{"formula": "amorphous mixed oxide of indium, gallium and zinc in the atomic proportions 2:2:1", "case": "O atom (neighbours Ga at 1.85 Å (which has 4 O), Ga at 1.85 Å (4 O), In at 2.15 Å (5 O)), defect-free, quenched sample 4, 1 eV broadening, energy scale calibrated to ZnO's measured peak", "xc": "LAK with a full core hole on r2SCAN geometries", "remark": "not checked against measurements; a learned potential made the glass", "absolute height of the 1st of 3 peaks in the oxygen K-edge absorption spectrum [Mb]": 1.01, "σ_abs at O K-edge peak 2 of 3 [Mb]": 0.69, "O K-edge XANES peak cross-section (peak 3 of 3) [Mb]": 0.41}
{"formula": "amorphous InGaZnO4 of low density (5.53 g/cm³)", "case": "O atom (neighbours Ga at 1.87 Å (which has 4 O), In at 2.15 Å (5 O), In at 2.19 Å (5 O); 2.86 Å from the defect) at an O vacancy (charge 0; the missing O was bonded to 3 In; nearest metals In at 1.8 Å, In at 2.3 Å, In at 2.3 Å, Ga at 3.6 Å and Zn at 3.6 Å), 1 eV broadening, energy scale calibrated to ZnO's measured peak", "xc": "r2SCAN with half a core hole", "remark": "not checked against measurements; a learned potential made the glass", "absolute height of the 1st of 2 peaks in the oxygen K-edge absorption spectrum [Mb]": 0.93, "σ_abs at O K-edge peak 2 of 2 [Mb]": 0.81}
{"formula": "amorphous In-Ga-Zn oxide (In:Ga:Zn = 10:1:1)", "case": "O atom (neighbours Ga at 2.05 Å (which has 6 O), In at 2.13 Å (6 O), In at 2.15 Å (5 O), In at 2.19 Å (6 O)), defect-free, quenched sample 3, 1 eV broadening, energy scale calibrated to ZnO's measured peak", "xc": "r2SCAN with half a core hole", "remark": "not checked against measurements; a learned potential made the glass", "absolute height of the 1st of 3 peaks in the oxygen K-edge absorption spectrum [Mb]": 1.10, "σ_abs at O K-edge peak 2 of 3 [Mb]": 0.87, "O K-edge XANES peak cross-section (peak 3 of 3) [Mb]": 1.01}
{"formula": "amorphous In-Ga-Zn oxide (In:Ga:Zn = 5:1:6)", "case": "O atom (of a hydroxyl; neighbours Zn at 2.05 Å (which has 4 O), In at 2.10 Å (6 O), In at 2.54 Å (6 O); H at 0.971 Å; 0.97 Å from the defect) at interstitial H (charge +1; as a hydroxyl; nearest metals Zn at 2.2 Å, Zn at 2.5 Å, In at 2.6 Å, In at 2.7 Å and Ga at 2.9 Å), 1 eV broadening, energy scale calibrated to ZnO's measured peak", "xc": "r2SCAN with a full core hole", "remark": "not checked against measurements; a learned potential made the glass", "absolute height of the 1st of 2 peaks in the oxygen K-edge absorption spectrum [Mb]": 1.57, "σ_abs at O K-edge peak 2 of 2 [Mb]": 0.96}
{"formula": "amorphous mixed oxide of indium, gallium and zinc in the atomic proportions 1:2:1", "case": "O atom (neighbours Ga at 1.83 Å (which has 4 O), Zn at 1.96 Å (5 O), In at 2.14 Å (5 O)), defect-free, quenched sample 3, 1 eV broadening, energy scale calibrated to ZnO's measured peak", "xc": "r2SCAN with half a core hole", "remark": "not checked against measurements; a learned potential made the glass", "absolute height of the 1st of 3 peaks in the oxygen K-edge absorption spectrum [Mb]": 0.97, "σ_abs at O K-edge peak 2 of 3 [Mb]": 1.13, "O K-edge XANES peak cross-section (peak 3 of 3) [Mb]": 0.94}
{"formula": "amorphous mixed oxide of indium, gallium and zinc in the atomic proportions 1:3:6", "case": "O atom (neighbours Ga at 1.82 Å (which has 4 O), Ga at 1.84 Å (4 O), Zn at 2.12 Å (4 O); 2.24 Å from the defect) at an O vacancy (charge +2; the missing O was bonded to 1 Ga and 3 Zn; nearest metals Zn at 1.9 Å, Zn at 2.4 Å, Ga at 2.8 Å, Zn at 3.0 Å and Zn at 3.1 Å), 1 eV broadening, energy scale calibrated to ZnO's measured peak", "xc": "r2SCAN with a full core hole", "remark": "not checked against measurements; a learned potential made the glass", "absolute height of the 1st of 3 peaks in the oxygen K-edge absorption spectrum [Mb]": 0.95, "σ_abs at O K-edge peak 2 of 3 [Mb]": 0.94, "O K-edge XANES peak cross-section (peak 3 of 3) [Mb]": 0.92}
{"formula": "amorphous mixed oxide of indium, gallium and zinc in the atomic proportions 2:1:2", "case": "O atom (neighbours Ga at 1.85 Å (which has 4 O), Ga at 1.93 Å (5 O), In at 2.23 Å (5 O); 2.57 Å from the defect) at an O vacancy (charge 0; the missing O was bonded to 1 In, 1 Ga and 1 Zn; nearest metals Zn at 1.7 Å, In at 1.8 Å, Ga at 2.4 Å, Zn at 2.9 Å and In at 3.2 Å), 1 eV broadening, energy scale calibrated to ZnO's measured peak", "xc": "LAK with a full core hole on r2SCAN geometries", "remark": "not checked against measurements; a learned potential made the glass", "absolute height of the 1st of 3 peaks in the oxygen K-edge absorption spectrum [Mb]": 1.16, "σ_abs at O K-edge peak 2 of 3 [Mb]": 0.73, "O K-edge XANES peak cross-section (peak 3 of 3) [Mb]": 0.49}
{"formula": "amorphous mixed oxide of indium, gallium and zinc in the atomic proportions 3:1:1", "case": "O atom (neighbours In at 2.08 Å (which has 6 O), In at 2.17 Å (5 O), In at 2.18 Å (4 O); 2.82 Å from the defect) at an O vacancy (charge 0; the missing O was bonded to 3 In; nearest metals In at 1.9 Å, In at 1.9 Å, In at 2.0 Å, Ga at 3.5 Å and In at 3.8 Å), 1 eV broadening, energy scale calibrated to ZnO's measured peak", "xc": "r2SCAN with half a core hole", "remark": "not checked against measurements; a learned potential made the glass", "absolute height of the 1st of 4 peaks in the oxygen K-edge absorption spectrum [Mb]": 1.13, "σ_abs at O K-edge peak 2 of 4 [Mb]": 0.52, "O K-edge XANES peak cross-section (peak 3 of 4) [Mb]": 0.87, "absolute height of the 4th of 4 oxygen K-edge XAS peaks [Mb]": 0.60}
{"formula": "indium gallium oxide (amorphous, 1 In per 1 Ga)", "case": "O atom (neighbours In at 2.07 Å (which has 5 O), In at 2.07 Å (6 O), In at 2.08 Å (6 O)), defect-free, quenched sample 2, 1 eV broadening, energy scale calibrated to ZnO's measured peak", "xc": "LAK with a full core hole on r2SCAN geometries", "remark": "not checked against measurements; a learned potential made the glass", "absolute height of the 1st of 3 peaks in the oxygen K-edge absorption spectrum [Mb]": 1.03, "σ_abs at O K-edge peak 2 of 3 [Mb]": 0.92, "O K-edge XANES peak cross-section (peak 3 of 3) [Mb]": 0.31}
{"formula": "amorphous mixed oxide of indium, gallium and zinc in the atomic proportions 2:1:1", "case": "O atom (neighbours Ga at 1.87 Å (which has 5 O), In at 2.21 Å (6 O), In at 2.24 Å (6 O), Zn at 2.26 Å (4 O)), defect-free, quenched sample 3, 1 eV broadening, energy scale calibrated to ZnO's measured peak", "xc": "r2SCAN with a full core hole", "remark": "not checked against measurements; a learned potential made the glass", "absolute height of the 1st of 3 peaks in the oxygen K-edge absorption spectrum [Mb]": 1.32, "σ_abs at O K-edge peak 2 of 3 [Mb]": 0.64, "O K-edge XANES peak cross-section (peak 3 of 3) [Mb]": 0.47}
{"formula": "amorphous mixed oxide of indium, gallium and zinc in the atomic proportions 4:2:3", "case": "O atom (neighbours Ga at 1.88 Å (which has 5 O), Zn at 1.93 Å (4 O), In at 2.11 Å (6 O)), defect-free, quenched sample 3, 1 eV broadening, energy scale calibrated to ZnO's measured peak", "xc": "LAK with a full core hole on r2SCAN geometries", "remark": "not checked against measurements; a learned potential made the glass", "absolute height of the 1st of 4 peaks in the oxygen K-edge absorption spectrum [Mb]": 0.84, "σ_abs at O K-edge peak 2 of 4 [Mb]": 0.61, "O K-edge XANES peak cross-section (peak 3 of 4) [Mb]": 0.70, "absolute height of the 4th of 4 oxygen K-edge XAS peaks [Mb]": 0.56}
{"formula": "amorphous In-Ga-Zn oxide (In:Ga:Zn = 1:1:4)", "case": "O atom (neighbours Zn at 1.92 Å (which has 4 O), Zn at 1.95 Å (4 O), In at 2.15 Å (6 O); 2.3 Å from the defect) at an O vacancy (charge +2; the missing O was bonded to 2 In, 1 Ga and 1 Zn; nearest metals In at 1.9 Å, Zn at 2.0 Å, Ga at 2.4 Å, In at 2.6 Å and Zn at 3.2 Å), 1 eV broadening, energy scale calibrated to ZnO's measured peak", "xc": "r2SCAN with half a core hole", "remark": "not checked against measurements; a learned potential made the glass", "absolute height of the 1st of 2 peaks in the oxygen K-edge absorption spectrum [Mb]": 1.28, "σ_abs at O K-edge peak 2 of 2 [Mb]": 0.60}
{"formula": "glassy Ga2O3", "case": "O atom (neighbours Ga at 1.86 Å (which has 4 O), Ga at 1.90 Å (4 O), Ga at 1.94 Å (5 O)), defect-free, quenched sample 4, 1 eV broadening, energy scale calibrated to ZnO's measured peak", "xc": "LAK with a full core hole on r2SCAN geometries", "remark": "not checked against measurements; a learned potential made the glass", "absolute height of the 1st of 2 peaks in the oxygen K-edge absorption spectrum [Mb]": 1.71, "σ_abs at O K-edge peak 2 of 2 [Mb]": 0.93}
{"formula": "glassy In2O3", "case": "O atom (of a hydroxyl; neighbours In at 2.18 Å (which has 5 O), In at 2.19 Å (5 O), In at 2.29 Å (7 O); H at 1.001 Å; 1.0 Å from the defect) at interstitial H (charge +1; as a hydroxyl; nearest metals In at 2.5 Å, In at 2.5 Å, In at 2.7 Å, In at 2.8 Å and In at 2.9 Å), 1 eV broadening, energy scale calibrated to ZnO's measured peak", "xc": "r2SCAN with a full core hole", "remark": "not checked against measurements; a learned potential made the glass", "absolute height of the 1st of 2 peaks in the oxygen K-edge absorption spectrum [Mb]": 0.83, "σ_abs at O K-edge peak 2 of 2 [Mb]": 1.28}
{"formula": "amorphous mixed oxide of indium, gallium and zinc in the atomic proportions 1:1:2", "case": "O atom (neighbours Ga at 1.89 Å (which has 3 O), Zn at 1.98 Å (4 O), Zn at 2.07 Å (4 O), In at 2.27 Å (6 O); 2.43 Å from the defect) at an O vacancy (charge 0; the missing O was bonded to 2 Ga and 1 Zn; nearest metals Ga at 1.4 Å, Ga at 1.4 Å, Zn at 2.1 Å, In at 3.1 Å and Zn at 3.2 Å), 1 eV broadening, energy scale calibrated to ZnO's measured peak", "xc": "LAK with a full core hole on r2SCAN geometries", "remark": "not checked against measurements; a learned potential made the glass", "absolute height of the 1st of 2 peaks in the oxygen K-edge absorption spectrum [Mb]": 0.97, "σ_abs at O K-edge peak 2 of 2 [Mb]": 0.46}
{"formula": "amorphous mixed oxide of indium, gallium and zinc in the atomic proportions 1:3:2", "case": "O atom (neighbours Ga at 1.88 Å (which has 5 O), In at 2.10 Å (5 O), In at 2.18 Å (6 O)), defect-free, quenched sample 3, 1 eV broadening, energy scale calibrated to ZnO's measured peak", "xc": "r2SCAN with half a core hole", "remark": "not checked against measurements; a learned potential made the glass", "absolute height of the 1st of 4 peaks in the oxygen K-edge absorption spectrum [Mb]": 0.94, "σ_abs at O K-edge peak 2 of 4 [Mb]": 0.88, "O K-edge XANES peak cross-section (peak 3 of 4) [Mb]": 0.85, "absolute height of the 4th of 4 oxygen K-edge XAS peaks [Mb]": 1.03}